[PBEsol] AgAu5S2F4 (space group C2/m) (remark: doubtful: the cell and its end members may not have kept one structure): energy of mixing from Ag3SF2 and Au3SF2 in the Immm structure = 12.96 meV/atom